We ran DFT-PBE on RuV3O8 in Cmmm (remark: doubtful) and found that its volume is 10.1 Å³ per atom. When trigonal Ge₂SbGaTe₅ in P3m1, trigonal (+1.5% biaxial strain in the (0001) plane) is calculated with rev-vdW-DF2 (remark: doubtful), the density of states within about 0.2 eV of the Fermi level is 0.265 states/eV per atom. We ran DFT-PBEsol on monoclinic YLuTa₂O₈ in P2, monoclinic and found that its mean electron effective mass is 1.75 electron masses. We ran DFT-PBE on orthorhombic Zn₃O₂Se in Imm2, orthorhombic and found that its formation energy is -1.08 eV per atom. We ran DFT-PBE on TaMnMoP3 in R3 (on the lattice of TaWMoP3) and found that its mean distance to the nearest neighbour is 2.461 Å and its mean distance from the Mn site to its 6 nearest neighbours is 2.462 Å. We ran rev-vdW-DF2 on rhombohedral GeSb₂Se₂Te₂ in R3m, rhombohedral and found that its lattice constant a is 4.161 Å, its lattice constant c is 39.88 Å, its density is 6.074 g/cm³, its mean distance to the nearest neighbour is 2.879 Å, its shortest distance from Te to its first shell of neighbours is 2.817 Å and its longest distance from Te to its first shell of neighbours is 3.186 Å. We ran DFT (LDA) on 21R-SiC in R3m and found that its calculated smallest direct gap is 2.913 eV. As measured, SiC (cubic, F-43m) has a smallest direct gap of 6.0 eV (300 K). We ran vdW-DF on monoclinic ScAl₃O₆ in Cm, monoclinic (remark: doubtful: it includes the strain energy of another functional's geometry) and found that its formation energy is -3.38 eV per atom. We ran PBE0@PBE on monoclinic ordered Ge₀.₁₂₅Si₀.₈₇₅ in Pm, monoclinic and found that its calculated band gap is 1.47 eV. We ran DFT-PBE on tetragonal ordered Sr₀.₅Ca₀.₅RuO₃ in P4/mmm, tetragonal (at 12 GPa) (remark: doubtful) and found that its net magnetic moment is 0.34 μB per atom. We ran DFT (LDA) on MnS2 in Fd-3m and found that its spin polarisation near the Fermi level is -8.50 % and its largest spin moment on one atom is 2.477 μB. Experimentally, MnS2 (Pa-3) has an ordered moment of 5 μB (for Mn, 4.2 K). We ran rev-vdW-DF2 on trigonal GeBi₃SbTe₇ in P3m1, trigonal (+3% biaxial strain in the (0001) plane) and found that its lattice constant a is 4.499 Å, its lattice constant c is 23.08 Å, its density is 7.038 g/cm³, its mean distance to the nearest neighbour is 3.101 Å, its shortest distance from Ge to its first shell of neighbours is 3.051 Å and its longest distance from Ge to its first shell of neighbours is 3.065 Å. When tetragonal MgNd₂Cu₂ in P4/mbm, tetragonal (-0.8% biaxial strain in the (001) plane) is calculated with DFT-PBEsol, the strain normal to the (001) plane is 1.096 %. We ran DFT-PBEsol on rhombohedral PdAu in R3̄m, rhombohedral (+2.25% biaxial strain in the (10-10) plane, other dimensions held) and found that its density of states within about 0.2 eV of the Fermi level is 0.667 states/eV per atom, its mean Fermi velocity is 5.067 10⁵ m/s, its energy relative to the unstrained cell is 19.00 meV/atom and its mean in-plane stress, positive in tension is 8.086 GPa. We ran DFT-r2SCAN on hexagonal tungsten monophosphide (WP) in P6₃mc, hexagonal and found that its formation energy is 0.15 eV per atom. When orthorhombic KTiSn₂O₆ in Amm2, orthorhombic is calculated with DFT-PBEsol, the volume is 19.4 Å³ per atom.